Calculated properties

r2SCAN meta-GGA predicts that Si8BSb (space group I-4, No. 82) has a net spin moment of 0.00 μB per atom.